1. otherwise H-terminated Si(001)-(2×1), reaction Ge2H6(g) → GeH3* + GeH3* (dissociative adsorption) at neighbouring atoms of two dimers in one row (bare Ge and bare Ge), in-plane supercell area 2.36 nm²: transition-state theory on RPBE//r²SCAN+rVV10 (remark: r2SCAN+rVV10 missed its lab check on barriers) log10 of the reaction rate per free site in s⁻¹ from the gas at 1 Torr and 400 °C -5.1, log10 of the reaction rate per free site in s⁻¹ from the gas at 1 Torr and 600 °C -3.5, log10 of the reaction rate per free site in s⁻¹ from the gas at 1 Torr and 800 °C -2.6, log10 of the reaction rate per free site in s⁻¹ from the gas at 1 Torr and 1000 °C -1.8
2. SiO2 (amorphous, F coverage 4.1 nm⁻²), etch step (*O)2SiF2 + CF2(g) → (*O)SiF2-CF2-*O (CF2 inserting into the Si-O back bond), initial bond lengths of one Si at the site: Si–F 1.56, 1.58 Å and Si–O 1.60, 1.61 Å, 1.61 Å bond cleaved, 1.45 nm² cell: transition-state theory on HSE06-D3(BJ)//r²SCAN+rVV10 (remark: r2SCAN+rVV10 missed its lab check on barriers; one patch of a glass that a learned potential made; one site of one small amorphous model; the surface is metastable, as it has a lower form) log10 of the reaction rate per free site in s⁻¹ from the gas phase at 1 Torr and 25 °C -6.4, log10 of the reaction rate per free site in s⁻¹ from the gas phase at 1 Torr and 250 °C -3.3, log10 of the reaction rate per free site in s⁻¹ from the gas phase at 1 Torr and 600 °C -1.5, log₁₀[k(25 °C)/s⁻¹] for reaction from the adsorbed complex 1.6, log₁₀[k(250 °C)/s⁻¹] for reaction from the adsorbed complex 5.7
3. biaxially strained H-covered Si(001)-(2×1), ε = −3.0%, reaction SiCl2(g) + H* → SiHCl2* (insertion in a surface bond) at a surface Si atom, in-plane supercell area 2.22 nm²: transition-state theory on HSE06-D3(BJ)//r²SCAN+rVV10 (remark: not checked against measurements) log10 of the reaction rate per free site in s⁻¹ from the gas at 1 Torr and 400 °C 2.3, log10 of the reaction rate per free site in s⁻¹ from the gas at 1 Torr and 600 °C 2.2, log10 of the reaction rate per free site in s⁻¹ from the gas at 1 Torr and 800 °C 2.1, log10 of the reaction rate per free site in s⁻¹ from the gas at 1 Torr and 1000 °C 2.1, lg(k/s⁻¹), adsorbed state → TS, at 400 °C 7.5, lg(k/s⁻¹), adsorbed state → TS, at 600 °C 8.6
4. 4H-SiC(000-1) with bilayer-height steps and H termination away from the reaction site, reaction SiCl3CH3(g) → SiCl2CH3* + Cl* (dissociative adsorption) at two neighbouring atoms of a step's edge (bare Si and bare Si), in-plane supercell area 2.62 nm²: transition-state theory on r²SCAN+rVV10 (remark: this method missed its lab check on barriers; a barrierless path may exist; a higher saddle may lie on the way; a spin crossing wasn't calculated; a structure isn't fully relaxed; its electronic state is in doubt) log10 of the reaction rate per free site in s⁻¹ from the gas at 1 Torr and 1100 °C 1.4, log10 of the reaction rate per free site in s⁻¹ from the gas at 1 Torr and 1350 °C 1.6, log10 of the reaction rate per free site in s⁻¹ from the gas at 1 Torr and 1600 °C 1.7
5. hydroxylated m-ZrO2(-111) (4.5 bridging OH nm⁻²), reaction O-Zr(C5H5)(NMe2)2* + O3 → O-Zr(NMe2)2(C5H5O3)* (oxidant's insertion; following O-H* + ZrCp(NMe2)3 → O-Zr(C5H5)(NMe2)2* + HNMe2; the grafted Zr is bonded to two O of the surface), in-plane supercell area 1.33 nm²: transition-state theory on HSE06-D3(BJ)//r²SCAN+rVV10 (remark: not checked against measurements; a higher saddle may lie on the way; one determinant describes ozone poorly) log10 of the reaction rate per free site in s⁻¹ from the gas at 1 Torr and 200 °C -2.6, log10 of the reaction rate per free site in s⁻¹ from the gas at 1 Torr and 300 °C -1.8, log10 of the reaction rate per free site in s⁻¹ from the gas at 1 Torr and 400 °C -1.2
6. chlorinated monoclinic HfO2(-111), with 2.3 terminal Cl and 6.9 bridging Cl per nm², etch step *HfCl3 + HF(g) → *HfCl3-F + H (on 1 O) (HF splitting its H-F bond), 1.31 nm² slab cell: transition-state theory on rev-vdW-DF2//r²SCAN+rVV10 (remark: not checked against measurements; includes the strain of a crowded layer) log10 of the reaction rate per free site (s⁻¹) from the gas at 1 Torr and 25 °C -9.9, log10 of the reaction rate per free site (s⁻¹) from the gas at 1 Torr and 250 °C -4.8, log10 of the reaction rate per free site (s⁻¹) from the gas at 1 Torr and 600 °C -1.9, log10 of the rate coefficient in s⁻¹ for crossing the activation barrier from the adsorbed state, 25 °C -5.1, log10 of the rate coefficient in s⁻¹ for crossing the activation barrier from the adsorbed state, 250 °C 2.1, log10 of the rate coefficient in s⁻¹ for crossing the activation barrier from the adsorbed state, 600 °C 5.8
7. β-phase Si3N4 (0001) surface functionalized with NH2 at 6.0 groups/nm² and NH at 6.0 groups/nm², etch step (*N)SnF3 + HF(g) → *NH + SnF4(g) (HF breaking the last Sn-N back bond; once the site has reacted with 2 HF; Sn in place of the reacting Si atom; the site also has a dative bond to *NH; the site also has a dative bond to *NH2), A_cell = 1.50 nm²: transition-state theory on HSE06-D3(BJ)//r²SCAN+rVV10 with a ωB97M-V cluster correction (remark: r2SCAN+rVV10 missed its lab check on barriers; the products lie above the transition state) log10 of the reaction rate per free site in s⁻¹ from the gas phase at 1 Torr and 250 °C -3.3, log10 of the reaction rate per free site in s⁻¹ from the gas phase at 1 Torr and 600 °C -1.0, log₁₀[k(25 °C)/s⁻¹] for reaction from the adsorbed complex -8.5, log₁₀[k(250 °C)/s⁻¹] for reaction from the adsorbed complex 0.4, log₁₀[k(600 °C)/s⁻¹] for reaction from the adsorbed complex 5.1
8. Ge(111) surface with each topmost Ge atom bonded to one H atom, etch step (*Ge)3GeH + HBr(g) → (*Ge)2GeHBr + *GeH (HBr breaking the Ge-Ge back bond), A_cell = 1.25 nm²: transition-state theory on HSE06-D3(BJ)//r²SCAN+rVV10 with a ωB97M-V cluster correction (remark: r2SCAN+rVV10 missed its lab check on barriers) log10 of the reaction rate per free site in s⁻¹ from the gas phase at 1 Torr and 25 °C -24.3, log10 of the reaction rate per free site in s⁻¹ from the gas phase at 1 Torr and 250 °C -12.5, log10 of the reaction rate per free site in s⁻¹ from the gas phase at 1 Torr and 600 °C -6.1, log₁₀[k(25 °C)/s⁻¹] for reaction from the adsorbed complex -17.1
9. bare β-Ga2O3(010), ligand transfer O* + COCl2 → O-COCl* + Cl*, which hands Cl to a top Ga atom (originally bonded to 3 O), 1.37 nm² cell: transition-state theory on RPBE//r²SCAN+rVV10 (remark: not checked against measurements; the surface is metastable, as it has a lower form) log10 of the reaction rate per free site (s⁻¹) from the gas at 1 Torr and 350 °C -3.9